CrF<sub>3</sub> (space group R-3c) by DFT-PBE => mass per unit volume 3.61 g/cm3, decomposition energy (negative if stable) -150 meV atom⁻¹, cohesive energy 4.55 eV atom⁻¹ [experiment: density 3.8 g/cm³ (rhombohedral), cohesive energy 4.35 eV per atom (heats of formation)]
KCo2Ga4 (space group I4/mmm) by DFT (r2SCAN) => shear modulus 20 GPa, Young modulus 52 GPa
Na<sub>2</sub>CoCrO<sub>4</sub> (space group Imma) by DFT (r2SCAN) => atomic volume 9.5 Å^3/atom
Eu4I5Br3 (space group Pm) by r2SCAN+rVV10 => atomic volume 33.1 Å^3/atom
MnFe<sub>4</sub>Si<sub>3</sub> (space group Im-3m) by DFT (r2SCAN) => formation enthalpy -0.25 eV atom⁻¹
Sc<sub>4</sub>AsP<sub>3</sub> (space group R-3m) by hybrid DFT (HSE06) => computed energy gap 0.00 eV
KThBe2As3 (space group I4mm) by DFT-PBE => mass per unit volume 5.64 g/cm3, decomposition energy (negative if stable) 83 meV atom⁻¹, cohesive energy 3.92 eV atom⁻¹, N(E<sub>F</sub>) 0.19 per eV per atom
BaZrSe<sub>3</sub> (space group R-3) by r2SCAN+rVV10 => formation enthalpy -1.87 eV atom⁻¹
Cu<sub>3</sub>Cl<sub>4</sub> (space group P-43m) by r2SCAN+D3 => formation enthalpy -0.69 eV atom⁻¹
Eu<sub>3</sub>NbO<sub>6</sub> (space group P2<sub>1</sub>/c) by DFT (r2SCAN) => magnetic moment 2.00 μB/atom
cubic CdTe by DFT (r2SCAN) => bulk modulus K 40 GPa [experiment: bulk modulus 42.1 GPa]
La<sub>2</sub>Co (space group P-3m1), double counting: fixed, kelvin: 600 by PBEsol+DMFT at 600 K with a fixed double counting => percentage of magnetic-ion-derived states at the poorer edge of the DMFT gap E<sub>g</sub>, reported as 0 if E<sub>g</sub> is zero or set by a wide band 0.0 %
KLiBeF<sub>4</sub> (space group P6<sub>3</sub>) by DFT (r2SCAN) => magnetic moment 0.00 μB/atom
TbNiSi<sub>2</sub> (space group Cmcm) by DFT-PBE (remark: 4f moments left out) => magnetic moment 0.00 μB/atom
Ba<sub>3</sub>Sc<sub>4</sub>O<sub>9</sub> (space group R-3m) by hybrid DFT (HSE06) => computed smallest valence-to-conduction band separation at the same k-point 5.24 eV
Cs<sub>2</sub>O<sub>2</sub> (space group Immm) by DFT (r2SCAN) => mass per unit volume 4.70 g/cm3, decomposition energy (negative if stable) -90 meV atom⁻¹, cohesive energy 2.91 eV atom⁻¹ [experiment: density 4.74 g/cm³ (powder, X-ray density)]